r2SCAN+SOC predicts that InCu2Ta (Fm-3m, cubic) has a density of states within about 0.2 eV of the Fermi energy of 0.433 states/eV per atom and an average Fermi velocity of 3.562 10⁵ m/s.

LAK predicts that Ga2ZnAuLa (I-4m2, tetragonal) has a density of states within about 0.2 eV of the Fermi energy of 0.336 states/eV per atom.

r²SCAN gives IrBa (R-3m, rhombohedral) a density of states within about 0.2 eV of the Fermi energy of 1.329 states/eV per atom, an average Fermi velocity of 2.866 10⁵ m/s, an unscreened plasma energy averaged over polarisation directions of 3.024 eV, an ωp (basal plane) of 3.536 eV, a directionally averaged resistivity–mean free path product of 17.35 10⁻¹⁶ Ω m² and a basal-plane ρλ of 12.20 10⁻¹⁶ Ω m².

mBEEF predicts that AuVHf2 (P4/mmm, tetragonal) (same cell size and shape as Ti2VAu) has a density of states within about 0.2 eV of the Fermi energy of 0.880 states/eV per atom and an average Fermi velocity of 3.899 10⁵ m/s.